Calculated properties

| Formula | Space group | System | Functional | Remark | Result |
|---|---|---|---|---|---|
| β-silicon nitride | - | silver-for-silicon substitution, charge +1, spin 2, about Cs symmetry, nucleus: Si with 4 N at 1.71 to 1.76 Å, 1.76 Å from the atom with the most spin, the higher in axial coupling's size of 2 such | PBEsol on HSE06 geometries | the ground state is unsure; the isotropic part lacks core polarization | isotropic ²⁹Si hyperfine coupling a 5.00 MHz; axial ²⁹Si hyperfine coupling b (A∥ = a + 2b) -0.29 MHz |
| bare CoSi2(111), ending in a Si-Co-Si trilayer | - | Cl atom (bonded to Si and Co of the surface; one of 2 alike) of reacted SnCl4 (split into Cl2Sn (on Co and Si) and 2 × Cl (on Co and Si)), coverage 0.91 per nm² | r2SCAN on r2SCAN+rVV10 geometries | other products may be lower | Bader charge of Cl (ground state) -0.67 e; Bader charge of Cl (with the core hole, counting its charge) -0.10 e; adsorbate's gain of Bader electrons with the core hole (which overstates the charge transfer) 0.51; range of the initial-state Cl 2p3/2 shifts over the like atoms (highest less lowest) 0.07 eV |
| alpha-germanium | - | substitutional carbon atom neighboring a substitutional phosphorus atom, overall spin moment 1 μB when the defect charge is 0, 0 μB when it is -1 | HISS + one-dimensional multiphonon theory with HSE06 coupling | the pair isn't bound at some charges; such values missed their lab check badly, and real capture can be far faster | direct multiphonon capture cross-section at 300 K (electron capture at charge 0) 8.8e-15 cm² |
| 4H-silicon carbide | - | chlorine-for-carbon substitution neighboring a nitrogen-for-carbon substitution, 4H polytype, charge +1, spin 1/2, on the hexagonal site of C and the hexagonal site of C, about C1 symmetry, nucleus: Cl with 3 Si at 2.21 to 2.43 Å, part of the defect, 2.43 Å from the atom with the most spin | HSE06 hybrid DFT | - | quadrupole coupling eQVzz/h of ³⁵Cl 22.0 MHz; field-gradient asymmetry η 0.75; net spin on the atom (in its Voronoi cell) 0.020 electrons; net s spin on the atom (in its PAW sphere) 0.005 electrons; net p spin on the atom (in its PAW sphere) 0.006 electrons; net d spin on the atom (in its PAW sphere) 0.003 electrons |
| beta-gallium oxide | C2/m, No. 12 | beryllium-for-gallium substitution, charge 0, spin 1/2, on the Ga site with 4 O at a mean 1.84 Å, about Cs symmetry, nucleus: O with 1 Be at 1.98 Å and 2 Ga at 2.09 Å, with the most spin | PBEsol on HSE06 geometries | - | isotropic ¹⁷O hyperfine coupling a -26.7 MHz; axial ¹⁷O hyperfine coupling b (A∥ = a + 2b) -96.7 MHz; quadrupole coupling eQVzz/h of ¹⁷O -8.70 MHz; net spin on the atom (in its Voronoi cell) 0.669 electrons |
| an extra Pt atom in fluorosilicate glass (SiOF) with 7% F | - | charge +2, Fermi level at mid-gap, mean over cells' lowest sites | r2SCAN+rVV10 on r2SCAN geometries | not checked against measurements; the glass is a bond-switching model | solution energy (against bulk Pt) 6.89 eV; solution energy (against a free Pt atom) 0.78 eV |
| hydroxylated α-cristobalite SiO2(101) (single silanols, 4.9 OH/nm²) | - | band of the C-C stretch of CH bonded to two C and Hf (mixed with the bend of CH bonded to two C and Hf; the higher in wavenumber of 2 such; 4 modes per cell) at the reacting site after the step O-Hf(C5H5)2Cl* + H2O → O-Hf(C5H5)2(OH)* + HCl (earlier: HfCp2Cl2 binds at O-H and loses Cl as HCl), 1.6 nm² supercell | r2SCAN+rVV10 | such values missed their lab check in r2SCAN+rVV10; the product may have lower forms | harmonic wavenumber of the band's lowest mode 1393 cm-1; harmonic wavenumber of the band's highest mode 1397 cm-1 |
| polar orthorhombic (Pca21) HfO2 with Gd on 6.25% of the cation sites and compensating vacancies on 1.56% of the O sites | - | clamped to the polar phase's (111) plane at -2% biaxial strain, in its own lowest orientation, one quasi-random Hf30Gd2O63 cell | DFT (PBEsol) | not checked against measurements | energy relative to the polar Pca21 film -0.6 meV per formula unit |
| amorphous Ga-Zn oxide (Ga:Zn = 1:5) | - | O atom (bonded to 4 Zn; 3.00 Å from the defect) at an O vacancy (charge 0; the missing O was bonded to 1 Ga and 2 Zn; nearest metals Ga at 1.5 Å, Zn at 1.5 Å, Zn at 2.2 Å, Zn at 3.2 Å and Zn at 3.6 Å) | LAK on r2SCAN geometries | such values missed their lab check; a learned potential made the glass; the sign means little, as η is near 1 | quadrupole coupling C_Q of ¹⁷O -0.87 MHz |
| Zn impurity at the hcp Ru (11-24)[1-100] symmetric tilt GB | - | solute concentration per unit boundary area: 1.55 nm⁻² | DFT (PBEsol) | the same calculation in r2SCAN missed its lab check | segregation energy from its most stable site in bulk Ru (negative if bound) (most stable site) -0.75 eV |
| In-Ga-Zn oxide (amorphous, 3:1:2 metal atomic ratio) | - | O atom (bonded to 1 In and 2 Zn; 3.20 Å from the defect) at interstitial H (charge -1; as a hydroxyl; nearest metals Ga at 2.4 Å, Ga at 2.5 Å, In at 2.6 Å, In at 2.7 Å and Zn at 3.2 Å) | r2SCAN meta-GGA | not checked against measurements; a learned potential made the glass; it may ionize in a larger cell; metals trap two of the electrons, and in HSE06 such forms are almost never as stable as charge +1; without the cell's charged background, about 0.2 eV higher per unit of positive charge; with the core hole its sign may differ | initial-state O 1s binding-energy shift (relative to its element's mean in the defect-free film) -0.13 eV; initial-state O 1s binding-energy shift (relative to the same atom without the defect) 0.01 eV |
| aqueous cleavage of the Si-N bond of Si(SiH3)3-NHSiH3 (a cluster model of silicon-rich nitride) by water | - | associative pathway in pure water, 3 extra explicit H2O | B3LYP-D4/C-PCM | this method missed its lab check; ωB97M-V's Si-N barriers are far below those from measured etch rates | Gibbs energy rise at 25 °C (between the two points that set ωB97M-V's barrier) 117.0 kJ/mol |
| reaction cyclo[CH2CH2CHCHCH]* → CpH* + H* on Si-terminated ZrSi2(021) (axes c < a < b) | - | - | RPBE//rev-vdW-DF2 | - | activation barrier from the adsorbed reactant 1.19 eV |
| the reaction Ir(CH2CHCH2)(CO)3* → Ir(CH2CHCH2)(CO)2* + CO* on Ir(111) precovered with 7.4 O per nm² | - | 1.61 nm² cell | harmonic transition-state theory on RPBE//rev-vdW-DF2 | a ligand is bound by another atom than usual; an adsorbed state may be short-lived; may be too fast, as any rise to the separated fragments isn't counted | log10 of the forward rate constant in s⁻¹ (200 °C) 12.7; log10 of the forward rate constant in s⁻¹ (300 °C) 12.8; log10 of the forward rate constant in s⁻¹ (400 °C) 12.8 |
| a single Al adatom on monolayer 1T-ZrS2 | - | - | rev-vdW-DF2 | the same calculation in r2SCAN+rVV10 missed its lab check on barriers | hopping diffusion barrier in the easiest direction 0.187 eV |
| Zn7MgSe8 | F-43m, No. 216 | silicon-for-selenium substitution, ordered alloy, 16e, Zn×4 at 2.47 Å on average | r2SCAN meta-GGA | the spin is unsure | unpaired electrons (charge +4) 0.0; unpaired electrons (charge +2) 0.0; unpaired electrons (charge 0) 2; unpaired electrons (charge -1) 1; unpaired electrons (charge -2) 0.0; local moment on the Si atom (charge 0, in its PAW sphere) 0.35 μB |
| θ-Al2O3 | C2/m | Si on Al's site next to a vacancy of O, charge 0, spin 1/2, on the Al site with 4 O at a mean 1.77 Å and the O site with 3 Al at a mean 1.79 Å, about C1 symmetry, nucleus: O with 4 Al at 1.79 to 2.01 Å, 2.01 Å from the atom with the most spin | HSE06 hybrid DFT | - | principal ¹⁷O hyperfine value (smallest in size) -46.2 MHz; principal ¹⁷O hyperfine value (middle in size) -46.4 MHz; principal ¹⁷O hyperfine value (largest in size) -62.2 MHz; core-polarization part of the isotropic ¹⁷O hyperfine coupling 3.37 MHz |
| pentatitanium trisilicide | P6_3/mcm, No. 193 | vacancy-assisted beryllium migration, replacing titanium, with a titanium-site vacancy as its partner | optB86b-vdW on r2SCAN geometries | not checked against measurements; an upper bound; activation energies built on it missed their lab check | migration barrier (along [001]) 2.39 eV; upper bound on the migration barrier (in all three dimensions) 2.73 eV; top of the highest hop in which the guest moves (above the lowest guest-vacancy pair) 1.14 eV |
| O diffusion along the coincidence interface of Ru(0001) with N-terminated WC-type TaN(0001) | - | matched at 16:13 surface cells, rotated by 13.9°, TaN strained by 2.2% and 2.2% | RPBE | the same calculation in r2SCAN missed its lab check; an idealized interface | activation energy including any defect formation (along [2-1-10]) 2.59 eV; activation energy including any defect formation (along [01-10]) 2.59 eV; activation energy in the easiest direction minus the bulk's 1.61 eV; activation energy in the easiest direction minus the bulk's, plus the segregation energy -0.53 eV |
| near-interface V_O–H complex for HfO2/SiO2 on Si(001) in model 2 | - | 0.8 Å deep in a-SiO2 from interface 1 (top (001) surface of Si) | TASK | one site in one model; the passivant doesn't stay bonded at the defect; its depth differs with its charge; the same calculation in HSE06 missed its lab check | transition level above valence band of Si (+1/-1) 0.41 eV |
| surface-bound atomic fluorine on palladium (111) | - | 1.7 F/nm², most stable site | rev-vdW-DF2 | this method missed its lab check on pure metals | adsorption energy (F taken from gaseous HF minus ½ H2, negative if exothermic) 0.44 eV |
| an O vacancy with added 2 H near the interface of SiO2 on Si(001) (model 3) | - | 5.6 Å into the amorphous SiO2 from interface 1 | r2SCAN meta-GGA | one site in one model; includes a wider rearrangement of the stack; not checked against measurements | passivation reaction energy (negative if exothermic) exchanging atoms with H2 molecules (Fermi level at mid-gap of Si) -1.23 eV |
| clean Mo(110) surface | - | band of the symmetric stretch of H bonded to Mo and Si (mixed with the antisymmetric stretch of H bonded to Mo and Si; one mode per cell) at the reacting site after the step SiH3* → SiH2* + H* (earlier: SiH4 dissociates at its bond to H), 1.1 nm² supercell | rev-vdW-DF2 | not checked against measurements; the product may have lower forms | infrared intensity (per cell, field normal to the surface) 9.0 km/mol |
| tungsten disilicide | I4/mmm, No. 139 | rhenium-for-tungsten substitution | r2SCAN meta-GGA | not checked against measurements; may not be converged with the cell's size | solution energy (against bulk Re and bulk W) 0.00 eV |